First-principles data

elementary step HCOOH* → COOH* + H* on O-covered Mo(110) with 6.2 preadsorbed O atoms per nm², slab area 1.12 × 10⁻¹⁴ cm² per cell by harmonic transition-state theory on rev-vdW-DF2 (remark: this method missed its lab check on clean surfaces' barriers; the barrier may be too high, as the path starts above the reactants' lowest state; the layer rearranges into a higher form than its reference, and a lower one may exist; any barrier to entering the layer is left out) -> log10 of the reactive sticking probability at 300 °C, assuming no blocking by the layer 0.0